Calculations on monoclinic CuTa in C2/m, No. 12 (ε_biax = +2% in the (010) plane, all other strains zero) with optB88-vdW yield a theoretical bandgap energy of 0.00 eV.
With DFT (PBE), we obtain for monoclinic W2NbSiGe5 in Cm, No. 8 a density of states within about 0.2 eV of the Fermi energy of 0.313 states/eV per atom.
With DFT (PBE), we obtain for zinc blende Si0.5Ge0.5 a V/N of 22.1 Å³ per atom.
Calculations on tetragonal potassium tetrafluorocobaltate(II) in I4/mmm, No. 139 (lattice parameters set to K2MnF4 values) with DFT (PBEsol) yield a maximum site-projected spin moment of 2.579 μB.